Computed values

We ran RPBE on rescaled r²SCAN geometries on Ar bound to the Ta vacancy in TaN (P-6m2, no. 187) (remark: not checked against measurements; the small cell strains the interstitial, raising its energy; a lower, broken-up form of the interstitial isn't counted) and found that its log10 of the vacancies per host atom needed to trap half of the Ar (100 °C) is -131.4, its log10 of the vacancies per host atom needed to trap half of the Ar (400 °C) is -72.8 and its log10 of the vacancies per host atom needed to trap half of the Ar (800 °C) is -45.6. When Ar trapped at a vacancy in W (Im-3m) is calculated with r²SCAN+rVV10 on rescaled r²SCAN geometries (remark: not checked against measurements; the small cell strains the interstitial, raising its energy), the log10 of the vacancies per host atom needed to trap half of the Ar (100 °C) is -124.1, the log10 of the vacancies per host atom needed to trap half of the Ar (400 °C) is -69.0 and the log10 of the vacancies per host atom needed to trap half of the Ar (800 °C) is -43.5.